Computed values

With optB88-vdW//rev-vdW-DF2, we obtain for the reaction Hhfac* → hfac* + H* on Ru(0001) (Hhfac: hexafluoroacetylacetone (enol), hfac: hexafluoroacetylacetonate) (remark: not checked against measurements) a reaction energy relative to isolated adsorbed species, without coadsorbate interactions of -0.43 eV.
Calculations on an O atom (bonded to 3 Ga; 3.49 Å from the defect) at an O vacancy (charge +2; the missing O was bonded to 3 Ga; nearest metals Ga at 2.5 Å, Ga at 2.6 Å, Ga at 2.8 Å, Zn at 3.5 Å and Ga at 3.6 Å) in amorphous In-Ga-Zn oxide (In:Ga:Zn = 1:2:1) with LAK on r2SCAN geometries (remark: such values missed their lab check; a learned potential made the glass; includes a lasting rearrangement of the glass) yield a C_Q(¹⁷O) of 5.29 MHz.